Calculated properties

At the DFT-HSE06 level, W on Ga's site with added F near the interface of amorphous HfO2 on amorphous InGaZnO4 (2.8 Å into the amorphous InGaZnO4 from interface 1) (remark: one site in one model; shallow levels aren't counted; its depth differs with its charge) shows a stable charge state q for any EF in the a-InGaZnO4 gap of 2 e.